{"formula": "PtPd5Mg2B", "sg": "I4mm", "xc": "LAK", "DOS near EF (about ±0.4 eV) [states/eV per atom]": 0.421}
{"formula": "SnS", "sg": "Amm2", "case": "Al substituting for Sn (4-fold site), 8.33% Al", "xc": "TM", "DOS near EF (about ±0.4 eV) [states/eV per atom]": 0.184}
{"formula": "Al9MoNbTa", "sg": "Cm", "case": "point defect Nb_Al^{0} (next to 8 Al, 2 Mo and 2 Ta), 36-atom simulation cell", "xc": "HSE06", "DOS near EF (about ±0.4 eV) [states/eV per atom]": 0.202, "degree of spin polarisation around EF [%]": -1.28, "net μ_spin per cell [Bohr magnetons]": 0.953, "maximum local spin moment [Bohr magnetons]": 0.401}
{"formula": "V5RuSi2", "sg": "P-4m2", "case": "neutral Ru vacancy, 32-atom cell", "xc": "optB86b-vdW", "DOS near EF (about ±0.4 eV) [states/eV per atom]": 0.805}
{"formula": "Ag2Au9Pd", "sg": "P4/mmm", "xc": "PBEsol", "DOS near EF (about ±0.4 eV) [states/eV per atom]": 0.292}
{"formula": "BiSc4AsSe2", "sg": "P2/m", "case": "point defect V_Se^{0} (site 2 of 2), 32-atom simulation cell", "xc": "HISS", "DOS near EF (about ±0.4 eV) [states/eV per atom]": 0.373}
{"formula": "Sr2IrGe", "sg": "R3m", "case": "Ni substituting for Ir, 14.3% Ni", "xc": "vdW-DF3-opt1", "DOS near EF (about ±0.4 eV) [states/eV per atom]": 0.823}
{"formula": "V2CuGa", "sg": "P21/m", "xc": "HSE12s", "remark": "doubtful", "DOS near EF (about ±0.4 eV) [states/eV per atom]": 0.384}
{"formula": "V6Cr5Al", "sg": "Immm", "xc": "vdW-DF-C09", "DOS near EF (about ±0.4 eV) [states/eV per atom]": 0.922}
{"formula": "WNbCl8", "sg": "C2", "xc": "rev-vdW-DF2", "DOS near EF (about ±0.4 eV) [states/eV per atom]": 0.448, "enthalpy of mixing ΔH_mix from the C2/m end members WCl4 and NbCl4 [meV/atom]": 11.76}
{"formula": "Zn2Ir2YLaCa2", "sg": "C2", "xc": "PBEsol", "DOS near EF (about ±0.4 eV) [states/eV per atom]": 0.633, "enthalpy of mixing ΔH_mix from the Amm2 end members CaLaIrZn and CaYIrZn [meV/atom]": -0.293}
{"formula": "D022 TaAl3", "sg": "I4/mmm", "case": "Zn substituting for Ta, 1 in 9", "xc": "PBEsol", "DOS near EF (about ±0.4 eV) [states/eV per atom]": 0.242}
{"formula": "Al6Ru5", "sg": "C2/m", "xc": "r²SCAN", "DOS near EF (about ±0.4 eV) [states/eV per atom]": 0.677}
{"formula": "Ni2RhScB", "sg": "P4/mmm", "case": "point defect V_B^{0}, 30-atom simulation cell", "xc": "r²SCAN", "DOS near EF (about ±0.4 eV) [states/eV per atom]": 0.485}
{"formula": "RuI3", "sg": "P6_3/mcm", "case": "point defect Mn_Ru, 1/6 substitution", "xc": "rVV10", "DOS near EF (about ±0.4 eV) [states/eV per atom]": 0.837, "degree of spin polarisation around EF [%]": 18.46, "net μ_spin per cell [Bohr magnetons]": 1.395, "maximum local spin moment [Bohr magnetons]": 3.722}
{"formula": "AlHf2Si2", "sg": "Immm", "xc": "r²SCAN", "DOS near EF (about ±0.4 eV) [states/eV per atom]": 0.400}